Calculated properties

ordered In0.2Al0.8As [P2_1, monoclinic] / HSE06 / computed band-gap energy: 2.2 eV
Ti2TaNb4 [R-3m, rhombohedral] / r²SCAN / computed band-gap energy: 0.0 eV
SOF2 [Pmn21] / HSE06+D3 / computed band-gap energy: 7.0 eV
Tl2Zn3S4 [Ibam, orthorhombic] / DD-r2SCANH with spin-orbit coupling / computed band-gap energy: 2.4 eV
Zn3NF3 [Pm-3m] / HSE06 / computed band-gap energy: 3.0 eV
Sr2Ga2O5 [Pbca, orthorhombic] / r2SCANh / computed band-gap energy: 4.7 eV
Ba8Zr7TiO24 [Pm-3m] / r²SCAN / computed band-gap energy: 3.2 eV
BaHf(BO3)2 [R-3, rhombohedral] / r2SCAN0 / computed band-gap energy: 7.8 eV
Bi2SiTe4 [R-3m] / HSE06+D3 (remark: without spin-orbit coupling) / computed band-gap energy: 0.7 eV
GeS [Cmc2_1, orthorhombic] / DD-RSH-CAM with spin-orbit coupling / computed band-gap energy: 1.6 eV [lab value: GeS (orthorhombic): band gap = 1.6 eV (indirect)]
HfGeBr4Cl2 [Cm] / HSE06 / computed band-gap energy: 4.2 eV
Pb2CdS3 [P-3m1] / DD-RSH-CAM with spin-orbit coupling / computed band-gap energy: 0.9 eV